Simulation summary

With transition-state theory on r²SCAN+rVV10 (no better than guessing on published processes), we obtain for the initial uptake of triethylaluminium after the inhibitor (dimethylamino)trimethylsilane (100 Pa; a layer with a one-molecule gap in each cell wherever it stays) on clean W(110) vs. a-Si₃N₄ bearing 4.3 NH₂/nm² and 4.3 NH/nm² (under 10 Pa of precursor) (remark: this method missed its lab check on sticking probabilities; first steps on ideal surfaces, not a film's selectivity; one patch of a glass that a learned potential made; the slab has a lower form; this approach missed its lab check on selectivity; uptake on W(110) may be too high) a log10 of the relative uptake rate on W(110) versus Si₃N₄ at 150 °C of 0.0, a log10 of the relative uptake rate on W(110) versus Si₃N₄ at 250 °C of 0.1 and a log10 of the relative uptake rate on W(110) versus Si₃N₄ at 350 °C of 0.6.